First-principles data

the rupture of the Si–N linkage of Si(NH₂)₂(OH)-N(SiH₃)₂, a molecular model of silicon nitride, by F⁻ together with NH₄⁺ in aqueous medium (3 further explicit waters, etchant at 1 mol/L, its parts already together, associative path) was studied in r2SCAN-D4/SMD//B3LYP-D4 (remark: this method missed its lab check; the change with temperature is unreliable; probably overstates the barrier, as another protonated group would leave first; ωB97M-V's Si-N barriers are far below those from measured etch rates), where its log10 of the Eyring rate per bond in s⁻¹ (80 °C, 1 mol/L of preassociated etchant) equals 3.3.

Si–O bond scission in Si(OH)₃-OSi(OSiH₃)₃, a molecular model of SiO₂, via acidic hydrolysis with H₃O⁺ in water (3 further explicit waters, etchant at 1 mol/L, associative path) was studied in r2SCAN-D4/SMD//B3LYP-D4 (remark: this method missed its lab check; the change with temperature is unreliable; probably too high, as the hydronium must stay beside the bond), where its log10 of the Eyring rate per bond in s⁻¹ (80 °C, 1 mol/L of etchant) equals -1.3 and its log10 of the Eyring rate per bond in s⁻¹ (160 °C, 1 mol/L of etchant) equals -0.8.

H₃O⁺-promoted hydrolysis of the Si–O bond in the Ga silicate model cluster SiF₃-OGa(OH)₂(H₂O) in water (3 further explicit waters, etchant at 1 mol/L, associative path) was studied in LC-ωPBE-D3(BJ)/SMD//B3LYP-D4 (remark: this method missed its lab check; the change with temperature is unreliable; the metal has fewer neighbors than in many solids, so may react far more easily than its film; the metal may hold too few waters; forms with a further bridge, which can be much lower, were left out), where its log10 of the Eyring rate per bond in s⁻¹ (80 °C, 1 mol/L of etchant) equals 6.7 and its log10 of the Eyring rate per bond in s⁻¹ (160 °C, 1 mol/L of etchant) equals 5.9.

Within LC-ωPBE-D3(BJ)/SMD//B3LYP-D4, the aqueous cleavage of the B-O bond of BF2-OSi(OH)3 (a cluster model of borosilicate glass) by water (helped by H3PO4) (3 further explicit waters, etchant at 1 mol/L, associative path) (remark: this method missed its lab check; the change with temperature is unreliable; a deeper minimum may come first, from which it would be higher) is found to have a log10 of the Eyring rate per bond in s⁻¹ (80 °C, 1 mol/L of etchant) of 5.5 and a log10 of the Eyring rate per bond in s⁻¹ (160 °C, 1 mol/L of etchant) of 7.0.

Within LC-ωPBE-D3(BJ)/SMD//B3LYP-D4, the NH₃-assisted hydrolysis of the Si–Si bond in the silicon cluster model SiH₂(OH)-SiH₃ in aqueous solution (3 further explicit waters, etchant at 1 mol/L, associative path) (remark: this method missed its lab check; the change with temperature is unreliable) is found to have a log10 of the Eyring rate per bond in s⁻¹ (80 °C, 1 mol/L of etchant) of 1.4.

the cleavage of the Si–O bond by aqueous OH⁻ in the Si(OH)₃-OSiH₃ cluster model of SiO₂ (6 further explicit waters, etchant at 1 mol/L, associative path) was studied in LC-ωPBE-D3(BJ)/SMD//B3LYP-D4 (remark: this method missed its lab check; the change with temperature is unreliable), where its log10 of the Eyring rate per bond in s⁻¹ (80 °C, 1 mol/L of etchant) equals 3.8.

the wet-chemical oxidation of the Si-H bond in a SiH(SiH₃)₂-H cluster representing silicon by aqueous HO₂⁻ (4 further explicit waters, etchant at 1 mol/L, multistep oxidation) was studied in r2SCAN-D4/SMD//B3LYP-D4 (remark: this method missed its lab check; the change with temperature is unreliable), where its log10 of the Eyring rate per bond in s⁻¹ (80 °C, 1 mol/L of etchant) equals 5.3.

Within r2SCAN-D4/SMD//B3LYP-D4, the aqueous cleavage of the Si-O bond of Si(OH)-O at a corner of the cube Si8O12, whose other corners bear H (a cluster model of SiO2) by HF with H3O⁺ (3 further explicit waters, etchant at 1 mol/L, its parts already together, associative path) (remark: this method missed its lab check; the change with temperature is unreliable) is found to have a log10 of the Eyring rate per bond in s⁻¹ (80 °C, 1 mol/L of preassociated etchant) of 0.4.

Within LC-ωPBE-D3(BJ)/SMD//B3LYP-D4, the aqueous oxidation of the Ge-Ge bond of Ge(GeH3)(OH)2-GeH3 (a cluster model of germanium) by Br2 (3 further explicit waters, etchant at 1 mol/L, one-step oxidation) (remark: this method missed its lab check; the change with temperature is unreliable; ωB97M-V's barriers for Ge and SiGe are far above those from measured etch rates) is found to have a log10 of the Eyring rate per bond in s⁻¹ (80 °C, 1 mol/L of etchant) of -2.9.

Within ωB97M-V/C-PCM//B3LYP-D4, OH⁻-mediated Si–Si scission of SiH₃-SiH₃ (a cluster representing silicon) in aqueous medium (6 further explicit waters, etchant at 1 mol/L, associative path) (remark: this method missed its lab check; the change with temperature is unreliable) is found to have a log10 of the Eyring rate per bond in s⁻¹ (80 °C, 1 mol/L of etchant) of 4.6.

Within r2SCAN-D4/SMD//B3LYP-D4, the aqueous cleavage of the In-P bond of In(OH)2(H2O)-PH2 (a cluster model of InP) by HF (1 further explicit water, etchant at 1 mol/L, a path on which the metal first binds the new group) (remark: this method missed its lab check; the change with temperature is unreliable; the metal has fewer neighbors than in many solids, so may react far more easily than its film; the metal may hold too few waters; ωB97M-V's barriers on metals are below measured ones) is found to have a log10 of the Eyring rate per bond in s⁻¹ (80 °C, 1 mol/L of etchant) of 0.1.

Within r2SCAN-D4/SMD//B3LYP-D4, the H₃PO₄-assisted reaction of H2O with Si(SiH₃)₂(OH)-H (Si cluster model) that breaks the Si–H bond in aqueous solution (3 further explicit waters, etchant at 1 mol/L, associative path) (remark: this method missed its lab check; the change with temperature is unreliable) is found to have a log10 of the Eyring rate per bond in s⁻¹ (80 °C, 1 mol/L of etchant) of -2.5 and a log10 of the Eyring rate per bond in s⁻¹ (160 °C, 1 mol/L of etchant) of -1.6.